Calculated properties

At the r2SCAN+rVV10 level, rhombohedral BeSiTe$_2$ (R3m, #160) shows an E$_f$ of -0.1 eV per atom.
According to r²SCAN, tetragonal CsAu$_3$In$_4$ (P4/mmm, #123) has an E$_f$ of -0.3 eV per atom.
At the r2SCAN+rVV10 level, tetragonal Cd$_2$Ga$_4$GeAs$_4$Se$_4$ (I$\bar{4}$m2, #119) shows an E$_f$ of -0.5 eV per atom.
According to r²SCAN, orthorhombic CsY$_2$Ag$_3$Te$_5$ (Cmcm, #63) has an E$_f$ of -1.1 eV per atom.
According to HSE06, monoclinic CuHgGaGeTe$_5$ (C2, #5) has an E$_f$ of -0.3 eV per atom.
At the r2SCAN+U level, kieserite-type CoSeO₄·H₂O shows an E$_f$ of -1.1 eV per atom.
According to r²SCAN, cubic Be$_2$Ge (Fm$\bar{3}$m, #225) has an E$_f$ of 0.2 eV per atom.
At the r2SCAN+rVV10 level, tetragonal HgGa$_2$GeAs$_4$ (I$\bar{4}$2m, #121) shows an E$_f$ of -0.2 eV per atom.
At the r2SCAN+rVV10 level, zincblende zinc telluride shows an E$_f$ of -0.5 eV per atom. As measured, it has a formation enthalpy of -120.5 kJ/mol (zincblende, 298 K).
According to r2SCAN+rVV10, rhombohedral Ca$_2$Y$_4$Te$_5$Cl$_2$ (R$\bar{3}$m, #166) has an E$_f$ of -1.9 eV per atom.
At the r²SCAN level, rhombohedral Zn$_3$TeO$_6$ (zinc orthotellurate) (R$\bar{3}$, #148) shows an E$_f$ of -1.4 eV per atom.
According to SCAN, tetragonal IrMo$_2$O$_6$ (P4$_2$/mnm, #136) has an E$_f$ of -1.7 eV per atom.
According to r²SCAN, rhombohedral Ba$_3$AuSn$_{33}$ (R3m, #160) has an E$_f$ of -0.1 eV per atom.
At the r²SCAN level, rhombohedral FeCoSi$_2$ (R3, #146) shows an E$_f$ of -0.4 eV per atom.
At the r²SCAN level, Rb6Si8O19 (C2) shows an E$_f$ of -2.7 eV per atom.
At the PBEsol level, Cs7Ag4 (C2/m) shows an E$_f$ of 0.0 eV per atom.
At the r²SCAN level, orthorhombic YbPdSn$_2$ (Cmcm, #63) shows an E$_f$ of -0.7 eV per atom.
At the r2SCAN+D4 level, GaSbTe (R-3m) shows an E$_f$ of -0.3 eV per atom.
At the r²SCAN level, rhombohedral Hf$_4$Te$_3$Se$_5$ (R3m, #160) shows an E$_f$ of -1.3 eV per atom.
At the r2SCAN+rVV10 level, orthorhombic SmErO$_3$ (Pnma, #62) shows an E$_f$ of -3.9 eV per atom.
At the r²SCAN level, trigonal Sc$_3$O$_2$N (P$\bar{3}$m1, #164) shows an E$_f$ of -2.9 eV per atom.
At the r²SCAN level, tetragonal BaSm$_2$PdO$_5$ (P4/mbm, #127) shows an E$_f$ of -2.9 eV per atom.
According to r²SCAN, monoclinic Os$_4$Ga$_{12}$Al (C2/m, #12) has an E$_f$ of -0.2 eV per atom.
According to r²SCAN, hexagonal Hf$_4$BeB$_7$ (P$\bar{6}$m2, #187) has an E$_f$ of -1.0 eV per atom.